First-principles data

With r2SCAN, we obtain for the (001) surface of SrCaPd2Sn4 in Amm2 (ending in Ca over 2 Sn) a work function of 3.04 eV.
With r²SCAN+rVV10 with HSE06 band edges, we obtain for a Sb dopant on a Te site in hexagonal ZnTe in P6₃mc, no. 186 a unpaired electrons (charge 0) of 1 and a unpaired electrons (charge -1) of 0.00.
Calculations on the Ba₂P₂S₆ (100) surface in P2₁/c, no. 14 (outermost layer S, subsurface S and Ba) with r²SCAN+rVV10 yield a surface energy of 0.36 J/m2.
With HSE06, we obtain for a random alloy of Cd₀.₁₁₄Mg₀.₈₈₆Te in F4̄3m, no. 216 a calculated band gap with spin-orbit coupling of 2.81 eV and a calculated gap bowing of 0.60 eV.
With r²SCAN+rVV10 with HSE06 band edges, we obtain for a C dopant on a Sb site in ordered Ga₀.₂₅Al₀.₇₅Sb in P4̄3m, no. 215 (optimal growth conditions for forming the defect) a formation energy with Fermi level in mid gap of 1.80 eV.
With r²SCAN with HSE06 band edges, we obtain for a C dopant on an O site in delafossite CuRhO₂ (remark: further charges may be stable) a unpaired electrons (charge 0) of 0.00, a unpaired electrons (charge -1) of 1 and a unpaired electrons (charge -2) of 0.00.
With r²SCAN+U, we obtain for the (001) surface of TmFeO3 in Pnma (ending in 2 O over O) an outer atoms move out from slab middle (O) of -0.20 Å.
With r²SCAN+rVV10 with HSE06 band edges, we obtain for interstitial H in CaHAsO4·H2O in Pbcn a unpaired electrons (charge +1) of 0.00, a unpaired electrons (charge 0) of 1 and a unpaired electrons (charge -1) of 0.00.
Calculations on a C dopant on an As site in orthorhombic BaZn₂As₂ (4c site (0.35, 0.25, 0.04)) with HSE06 yield a transition level above valence band (0/-1) of 0.00 eV and a transition level below conduction band (0/-1) of 0.78 eV.
With HSE06, we obtain for a pair made of an As dopant on a Si site and a Mg dopant on a Si site in α-quartz SiO₂ (remark: the host may rearrange around As_Si–Mg_Si(+1)) a net spin moment (charge +1) of 0 μB.
Calculations on a Mo-on-Sc antisite in CsScMo₂O₈ in P3̄m1, no. 164 with HSE06 (remark: further charges may be stable) yield a transition level above valence band (+3/+2) of 1.17 eV, a transition level below conduction band (+3/+2) of 4.03 eV, a transition level above valence band (+2/+1) of 2.10 eV, a transition level below conduction band (+2/+1) of 3.11 eV, a transition level above valence band (+1/0) of 3.10 eV and a transition level below conduction band (+1/0) of 2.10 eV.
With r²SCAN with HSE06 band edges, we obtain for a vacancy on the F sublattice in Rb₂NaAl₆F₂₁ in C2, no. 5 (4c site (0.14, 0.72, 0.12)) (remark: By its imaginary polar vibration the perfect crystal would distort at 0 K, and these numbers are for the undistorted form) a transition level above valence band (+1/0) of 7.28 eV, a transition level below conduction band (+1/0) of 2.28 eV, a transition level above valence band (0/-1) of 8.39 eV and a transition level below conduction band (0/-1) of 1.18 eV.